Calculations on MgV2O6 [C2/m] (-0.8% biaxial strain in the (010) plane) with DFT (PBEsol) yield a lowest optical phonon at the zone centre (negative if imaginary) of 96.99 cm⁻¹. Calculations on InGa7Sb8 [R3m] with DFT (PBEsol) yield a lowest optical phonon at the zone centre (negative if imaginary) of 22.03 cm⁻¹, a mean lattice thermal conductivity at 300 K of 13.31 W/(m K), a lattice thermal conductivity across the c axis at 300 K of 14.63 W/(m K), a lattice thermal conductivity along the c axis at 300 K of 10.66 W/(m K) and a mean lattice thermal conductivity at 300 K with a single isotope of each element of 13.52 W/(m K). In the lab, Ga0.875In0.125Sb (alloy, F-43m) shows a thermal conductivity of 0.08 W/(cm K) (polycrystal, 300 K). With PET-OMat-S (machine-learned potential), we obtain for Y₂PtGe [Amm2, No. 38] a lowest optical phonon at the zone centre (negative if imaginary) of 84.64 cm⁻¹. Calculations on Y₂LuGaO [P4/mmm, No. 123] (under an applied pressure of 15 GPa) with r2SCAN meta-GGA yield a lowest optical phonon at the zone centre (negative if imaginary) of 114.4 cm⁻¹.